{"formula": "β-Si3N4", "sg": "P63/m", "case": "Si on N's site next to interstitial H", "xc": "PBE0", "Eb (positive = bound) for Si_{N}[+] + Hᵢ[+] -> (Si_{N}–Hᵢ)[2+] [eV]": -0.67, "Eb (positive = bound) for Si_{N}[-] + Hᵢ[+] -> (Si_{N}–Hᵢ)[0] [eV]": 2.26, "Eb (positive = bound) for Si_{N}[-] + Hᵢ[-] -> (Si_{N}–Hᵢ)[2-] [eV]": -0.07}
{"formula": "MgO", "sg": "Fm-3m", "case": "Al on Mg's site next to N on O's site", "xc": "HSE", "remark": "Al_Mg–N_O(+4) may not be converged; N_O(+4) may not be converged", "Eb (positive = bound) for EF at the VBM [eV]": -0.81}